CaPbV2O8 (C2) was studied in r2SCAN+U, where its atomic volume equals 13 Å^3/atom. tetragonal Hf3TaNi4InSn3 (P-42m, no. 111) was studied in HSE06, where its calculated minimum direct band gap equals 0.54 eV and its calculated energy gap including spin-orbit interaction equals 0.49 eV. Within r2SCAN, tetragonal Fe4BSb2 (I4/mcm, no. 140) (remark: the magnetic order is undecided) is found to have a net magnetic moment μ of 1.4 μB/atom. Within RPBE, the (010) surface plane of triclinic Ni11OsP4 (P1, no. 1) is found to have a nitrogen adsorption energy calculated with the RPBE functional of 0.27 eV, an oxygen adsorption energy calculated with the RPBE functional of 0.52 eV and a nitrogen adsorption energy minus oxygen adsorption energy calculated with the RPBE functional of -0.25 eV. CdBeS2 (Pna21) was studied in r2SCAN+rVV10, where its atomic volume equals 19 Å^3/atom. scheelite-type YVO4 was studied in PBEsol, where its calculated minimum direct band gap equals 2.77 eV. Experimentally, YVO4 (I41/amd) has a band gap of 3.5 eV (host of activated phosphor). Within r2SCAN, the (110) surface plane of rocksalt PbSe (Fm-3m, no. 225) is found to have an E_surf of 0.3 J m⁻². The (010) surface plane of orthorhombic AlNbReO6 (Cmmm, no. 65) was studied in r2SCAN, where its E_surf equals 1.3 J m⁻². Within r2SCAN, trigonal Li13InNb14O28 (P3, no. 143) is found to have a theoretical density of 5.92 g/cm³, an energy relative to competing phases of 133 meV atom⁻¹ and a cohesive energy of the solid of 5.88 eV per atom. Within PBEsol, hexagonal TaMo2C3 (P63/mmc, no. 194) is found to have a formation energy per atom of -0.3 eV per atom. Y4InBi3As (P4/nmm) was studied in r2SCAN, where its atomic volume equals 30 Å^3/atom. trigonal Sc3Hf6Ti3AsTe23 (P31m, no. 157) was studied in r2SCAN, where its formation energy per atom equals -1.0 eV per atom.